Simulation summary

PET-OMat-S (machine-learned potential) predicts that MgCdC2N4 (R-3m) has an E_form of -0.34 eV/atom.
DFT (LDA) predicts that rhombohedral LaTlTe₂ (R-3m) has an E_form of -1.06 eV/atom.
mBEEF predicts that tetragonal AsSeO (I4/mmm) has an E_form of -0.31 eV/atom.
SevenNet-l3i5 (machine-learned potential) gives hexagonal RbScS₂ (P6₃/mmc) an E_form of -1.73 eV/atom.
DFT (PBEsol) predicts that tetragonal La₂Ir₃CuIn₄ (P-4m2) has an E_form of -0.32 eV/atom.
DFT (LDA) predicts that tetragonal Sc₂Ti₂ReAl₃ (I-4m2) (remark: doubtful: it includes the strain energy of another functional's geometry) has an E_form of -0.40 eV/atom.
r2SCAN+rVV10 gives trigonal Sn₂Hg₂SeTe₃ (P3m1) an E_form of -0.03 eV/atom.
DFT (PBEsol) gives monoclinic MgGeAl₂In₂O₈ (Cm) an E_form of -2.13 eV/atom.